Compound	Case	Functional	Remark	Energy of mixing from GeI2 and GeBr2 as such sheets [meV/atom]
GeIBr	sheet	LDA	doubtful: it includes the strain energy of another functional's geometry	4.507